DFT results

When Fe3CoTe4 [P-4m2] (-3% biaxial strain in the (001) plane) is calculated with revTPSS, the electronic density of states near the Fermi level (within about 0.2 eV) is 0.777 states/eV per atom, the DOS spin polarization near EF is -1.70 % and the maximum site-projected spin moment is 2.096 Bohr magnetons.

When C1 Cr2 Fe2 [#123] is calculated with GGA-PBE (remark: doubtful: the average over energy may be far from the value at the Fermi level itself, and can even change the other way), the electronic density of states near the Fermi level (within about 0.2 eV) is 0.902 states/eV per atom.

When praseodymium(III) oxide [#164] is calculated with WC, the electronic density of states near the Fermi level (within about 0.2 eV) is 1.891 states/eV per atom, the DOS spin polarization near EF is 100 % and the maximum site-projected spin moment is 1.907 Bohr magnetons.

We ran GGA-PBEsol on Ga1 Li2 Pt1 [#216] ((110) plane strained biaxially by -3%) and found that its electronic density of states near the Fermi level (within about 0.2 eV) is 0.326 states/eV per atom, its average band velocity magnitude at EF is 8.848 10⁵ m/s, its total energy per atom referenced to zero strain is 15.62 meV atom⁻¹ and its average in-plane normal stress (+ tensile, − compressive) is -6.520 GPa.

We ran PW91 on B2 nickel monosilicide and found that its electronic density of states near the Fermi level (within about 0.2 eV) is 0.328 states/eV per atom.

When Ge2 Pd1 Ti1 [#31] is calculated with SCAN, the electronic density of states near the Fermi level (within about 0.2 eV) is 0.317 states/eV per atom.

We ran DFT-LDA on RuCuBC [Amm2] (on the lattice of CoCuBC) and found that its electronic density of states near the Fermi level (within about 0.2 eV) is 0.351 states/eV per atom and its average band velocity magnitude at EF is 4.017 10⁵ m/s.

When Ga4 Pb1 Sn3 [#121] is calculated with DFT-LDA (remark: doubtful), the electronic density of states near the Fermi level (within about 0.2 eV) is 0.491 states/eV per atom.